Simulation summary

Crystal  Method  Remark  Total dielectric constant (electronic + ionic)
amorphous Ge36Ga9Te35Se20  r2SCAN  a learned potential made the glass  19.7